First-principles data

rev-vdW-DF2 predicts that solid Cu2(C10H21N2)2 (C10H21N2 has SMILES CCC(C)N=C(C)[N-]C(C)CC) (ordered model of a disordered molecular solid, C2/c symmetry, primitive-cell Z = 2) (remark: the crystal's structure is less sure, from a coarse mesh) has a mean distance between bonded copper and nitrogen atoms of 1.883 Å, a mean bridged Cu-Cu distance of 2.408 Å, a shortest intermolecular C···H distance of 2.84 Å, a min. intermol. H-H dist. of 2.34 Å, a min. intermol. C-C dist. of 3.73 Å and a shortest intermolecular Cu···C distance of 3.53 Å. rev-vdW-DF2 gives solid Cu3(C5H7N2)3 (C5H7N2 has SMILES Cc1cc(C)[n-]n1) (molecular crystal, space group P-1, 2 formula units per primitive cell) a mean distance between bonded copper and nitrogen atoms of 1.850 Å, a shortest intermolecular C···H distance of 2.63 Å, a shortest intermolecular N···H distance of 2.58 Å, a min. intermol. H-H dist. of 2.19 Å and a min. intermol. Cu-Cu dist. of 2.75 Å. rev-vdW-DF2 predicts that solid Cu(C8H15N2)2 (C8H15N2 has SMILES CC[N-]C(C)=CC(C)=NC) (molecular crystal, space group P-1, 4 formula units per primitive cell) has a mean distance between bonded copper and nitrogen atoms of 1.964 Å, a shortest intermolecular C···H distance of 2.59 Å, a min. intermol. H-H dist. of 2.05 Å, a shortest intermolecular N···H distance of 2.59 Å and a shortest intermolecular Cu···C distance of 3.81 Å. rev-vdW-DF2 predicts that solid Cu4(hmds)4 (molecular solid, space group: P2/c, formula units per primitive cell: 2) has a mean distance between bonded copper and nitrogen atoms of 1.915 Å, a mean bridged Cu-Cu distance of 2.644 Å, a min. intermol. H-H dist. of 2.18 Å, a min. intermol. C-C dist. of 3.44 Å and a shortest intermolecular C···H distance of 2.94 Å.